First-principles data

crystal, space group, case, theory, heat of formation [eV per atom]
Ag4Cu5O10, No. 12, -, DFT-r2SCAN, -0.46
Fr5BiH2, No. 65, -, r2SCAN+rVV10, -0.34
Heusler Co2TaAl, -, -, r2SCAN+rVV10, -0.50
ordered Ga0.5Al1.5O3, No. 155, -, DFT-r2SCAN, -2.99
Zr2Nb6Mn9Si2, No. 187, nonmagnetic calculation, DFT-r2SCAN, -0.06
Ca4AuSb3, No. 43, -, DFT-r2SCAN, -1.06
PbMnGeO4, No. 62, -, r2SCAN+U+rVV10, -1.79
Rh5As2, R-3, -, r2SCAN+rVV10, -0.32
LaMg3InAs4, No. 111, -, r2SCAN+rVV10, -0.76
TiRuTeO7, C2221, -, r2SCAN+rVV10, -1.75
La2Co3, No. 64, -, DFT-r2SCAN, -0.02
MgInSiN3, No. 9, -, DFT-r2SCAN, -0.92
IrSF, No. 148, -, r2SCAN+rVV10, -0.97
Ta2Fe6C, I4/mmm, -, DFT-r2SCAN, -0.07
HfSn2O6, Pnnm, -, r2SCAN+rVV10, -2.57
MnSO3, R-3, -, r2SCAN+U, -1.69